Simulation summary

1. monoclinic Be2TlF5 (#15): r²SCAN energy of formation -3.13 eV/atom
2. monoclinic NpLa3Sr2N6 (#12): r²SCAN energy of formation -1.39 eV/atom
3. Ta4SnGeC2 (P-6m2): r²SCAN energy of formation -0.45 eV/atom
4. hexagonal Re5Dy12C15 (#189): r²SCAN energy of formation -0.53 eV/atom